First-principles data

clean Rh(111), reaction AlHMe2 → AlMe2* + H* (dissociative adsorption), lateral cell area of 0.99 nm² by r²SCAN+rVV10 (remark: r2SCAN+rVV10's magnetism here may be an artefact; the saddle covers only a later part of the step) => R(Al-H) in the transition-state geometry, bond broken 2.45 Å, lower bound on the imaginary frequency of the transition state 397 1/cm